Simulation summary

| formula | theory | remark | result | expt. |
|---|---|---|---|---|
| rock-salt KH(110)/orthorhombic CsPbBr3(010) interface, fit 2 | r2SCAN+rVV10 with HSE06 band edges | - | band offset VBM(KH) − VBM(CsPbBr3) -1.93 eV; band offset CBM(KH) − CBM(CsPbBr3) 0.909 eV | - |
| Fm-3m LiF(100) on Fm-3m KBr(110), fit 2 | r2SCAN+rVV10 with HSE06 band edges | - | band offset VBM(LiF) − VBM(KBr) -2.88 eV; band offset CBM(LiF) − CBM(KBr) 3.45 eV | - |
| cubic BaF2(111)/monoclinic HfSe3(001) interface | r2SCAN+rVV10 with HSE06 band edges | - | band offset VBM(BaF2) − VBM(HfSe3) -3.50 eV; band offset CBM(BaF2) − CBM(HfSe3) 4.51 eV | - |
| Fd-3m ZnCr2O4(111) on 4H SiC(10-10) | r2SCAN+rVV10 with HSE06 band edges | - | band offset VBM(ZnCr2O4) − VBM(SiC) -1.26 eV; band offset CBM(ZnCr2O4) − CBM(SiC) -0.148 eV | - |
| rock-salt MgO(100)/cubic ZrOS(100) interface | r2SCAN+rVV10 with HSE06 band edges | - | band offset VBM(MgO) − VBM(ZrOS) -1.27 eV; band offset CBM(MgO) − CBM(ZrOS) 1.94 eV | - |
| Pnma SrSnO3(001) on Fd-3m Ge(110), fit 2 | r2SCAN+rVV10 with HSE06 band edges | - | band offset VBM(SrSnO3) − VBM(Ge) -3.56 eV; band offset CBM(SrSnO3) − CBM(Ge) -0.659 eV | - |
| cubic CaF2(110)/cubic LaAlO3(110) interface, fit 2 | r2SCAN+rVV10 with HSE06 band edges | - | band offset VBM(CaF2) − VBM(LaAlO3) -3.53 eV; band offset CBM(CaF2) − CBM(LaAlO3) 1.09 eV | - |
| hexagonal Na3Sb(10-10)/wurtzite-derived Zn2PN3(100) interface | r2SCAN+rVV10 with HSE06 band edges | - | band offset VBM(Na3Sb) − VBM(Zn2PN3) 1.82 eV; band offset CBM(Na3Sb) − CBM(Zn2PN3) -1.50 eV | - |
| P63mc MgTe(10-10) on R-3m TlSbTe2(0001) | r2SCAN+rVV10 with HSE06 band edges | - | band offset VBM(MgTe) − VBM(TlSbTe2) -1.19 eV; band offset CBM(MgTe) − CBM(TlSbTe2) 1.81 eV | - |
| trigonal Te(10-10)/orthorhombic Sc2Se3(111) interface | r2SCAN+rVV10 with HSE06 band edges | - | band offset VBM(Te) − VBM(Sc2Se3) 0.836 eV; band offset CBM(Te) − CBM(Sc2Se3) -0.00125 eV | - |
| rhombohedral Sb2Te2Se(0001)/orthorhombic Si2N2O(110) interface | r2SCAN+rVV10 with HSE06 band edges | - | band offset VBM(Sb2Te2Se) − VBM(Si2N2O) 1.83 eV; band offset CBM(Sb2Te2Se) − CBM(Si2N2O) -4.61 eV | - |
| β-TeO3(0001)/rhombohedral Al2O3(0001) interface, fit 2 | r2SCAN+rVV10 with HSE06 band edges | - | band offset VBM(TeO3) − VBM(Al2O3) -0.205 eV; band offset CBM(TeO3) − CBM(Al2O3) -5.25 eV | - |
| hexagonal PbI2(0001) [4H polytype]/rhombohedral Ba3Nb2O8(0001) interface | r2SCAN+rVV10 with HSE06 band edges | - | band offset VBM(PbI2) − VBM(Ba3Nb2O8) -0.804 eV; band offset CBM(PbI2) − CBM(Ba3Nb2O8) -4.80 eV | - |
| rock-salt LiF(100)/rhombohedral RbLaSe2(10-11) interface | r2SCAN+rVV10 with HSE06 band edges | - | band offset VBM(LiF) − VBM(RbLaSe2) -4.13 eV; band offset CBM(LiF) − CBM(RbLaSe2) 4.85 eV | - |
| monoclinic InNbO4(110)/chalcopyrite CuBS2(101) interface, fit 2 | r2SCAN+rVV10 with HSE06 band edges | - | band offset VBM(InNbO4) − VBM(CuBS2) -2.96 eV; band offset CBM(InNbO4) − CBM(CuBS2) -0.831 eV | - |
| orthorhombic CaSO4(010)/orthorhombic InI(010) interface | r2SCAN+rVV10 with HSE06 band edges | - | band offset VBM(CaSO4) − VBM(InI) -3.99 eV; band offset CBM(CaSO4) − CBM(InI) 2.81 eV | - |
| scheelite-type HfGeO4(001)/cubic CdTe(100) interface | r2SCAN+rVV10 with HSE06 band edges | - | band offset VBM(HfGeO4) − VBM(CdTe) -3.93 eV; band offset CBM(HfGeO4) − CBM(CdTe) 1.02 eV | - |
| trigonal BeF2(10-11)/tetragonal LaOF(100) interface | r2SCAN+rVV10 with HSE06 band edges | - | band offset VBM(BeF2) − VBM(LaOF) -5.06 eV; band offset CBM(BeF2) − CBM(LaOF) -0.389 eV | - |
| R-3m B(11-20) on P4mm BaTiO3(110) | r2SCAN+rVV10 with HSE06 band edges | - | band offset VBM(B) − VBM(BaTiO3) 3.61 eV; band offset CBM(B) − CBM(BaTiO3) 2.38 eV | - |
| cubic CdS(100)/cubic Si(100) interface | r2SCAN+rVV10 with HSE06 band edges | - | band offset VBM(CdS) − VBM(Si) -1.27 eV; band offset CBM(CdS) − CBM(Si) -0.279 eV | the interface of Si with CdS: valence band offset 1.55 eV (Si's edge is the higher), conduction band offset 0.24 eV (in size, amorphous Si on cleaved CdS, staggered gaps, photoemission) |
| cubic LiI(100)/tetragonal TeO2(101) interface | r2SCAN+rVV10 with HSE06 band edges | - | band offset VBM(LiI) − VBM(TeO2) 1.78 eV; band offset CBM(LiI) − CBM(TeO2) 2.62 eV | - |
| cubic ZnS(110)/TiO2(112) (I41/amd) interface, fit 3 | r2SCAN+rVV10 with HSE06 band edges | - | band offset VBM(ZnS) − VBM(TiO2) 2.34 eV; band offset CBM(ZnS) − CBM(TiO2) 2.15 eV | - |
| cubic AlP(110)/C-type Dy2O3(110) interface | r2SCAN+rVV10 with HSE06 band edges | 4f levels left out | band offset VBM(AlP) − VBM(Dy2O3) 2.96 eV; band offset CBM(AlP) − CBM(Dy2O3) -0.272 eV | - |
| tetragonal AgAlSe2(101)/cubic CdSe(110) interface | r2SCAN+rVV10 with HSE06 band edges | - | band offset VBM(AgAlSe2) − VBM(CdSe) 0.0752 eV; band offset CBM(AgAlSe2) − CBM(CdSe) 0.997 eV | - |